Calculated properties

Mn2Pt9Cu (space group P4/mmm) | r²SCAN | electric field gradient V<sub>zz</sub> at Mn -0.15 ×10²¹ V/m² | η<sub>Q</sub>(Mn) 0.00 | Mn quadrupolar coupling constant C<sub>Q</sub> (absolute value) 1.17 MHz | highest ν<sub>NQR</sub>(Mn) 0.350 MHz | electric field gradient V<sub>zz</sub> at Cu 0.41 ×10²¹ V/m² | η<sub>Q</sub>(Cu) 0.00
Sr<sub>2</sub>CoScAsO<sub>3</sub> (space group P4/nmm, #129) | r²SCAN | electric field gradient V<sub>zz</sub> at Co -3.75 ×10²¹ V/m² | η<sub>Q</sub>(Co) 0.00 | Co quadrupolar coupling constant C<sub>Q</sub> (absolute value) 38.1 MHz | highest ν<sub>NQR</sub>(Co) 8.15 MHz | electric field gradient V<sub>zz</sub> at Sc 6.15 ×10²¹ V/m² | η<sub>Q</sub>(Sc) 0.00
WTe3O12 (space group P-1) | r²SCAN | electric field gradient V<sub>zz</sub> at W -3.93 ×10²¹ V/m² | η<sub>Q</sub>(W) 0.50
Ra<sub>2</sub>NbMoO<sub>6</sub> (space group Fm-3m, #225) | r²SCAN+U | electric field gradient V<sub>zz</sub> at Mo -0.104 ×10²¹ V/m² | η<sub>Q</sub>(Mo) 0.00 | Mo quadrupolar coupling constant C<sub>Q</sub> (absolute value) 0.055 MHz | highest ν<sub>NQR</sub>(Mo) 0.017 MHz | electric field gradient V<sub>zz</sub> at O 3.81 ×10²¹ V/m² | η<sub>Q</sub>(O) 0.06